Within hybrid DFT (HSE06), an In vacancy close to the interface between HfO2 and the In-terminated InAs(001) surface (interface 2: lower cation-terminated InAs(001) against HfO2, depth in InAs: 1.0 Å, nearest neighbors of site: 2 As + 2 O) (remark: one site in one model; the defect moves or rebonds away from this site; this method missed its lab check) is found to have an isotropic In-115 hyperfine coupling of the atom with the most spin (charge state 0) of 2909.1 MHz.